Compound  Space group  Theory  Number of electrons in occupied 2p states per O atom  Occupied O 2p band center relative to the Fermi level [eV]
orthorhombic Ba₆Sb₃O  Cmc2₁  r²SCAN+rVV10  5.3  -4.03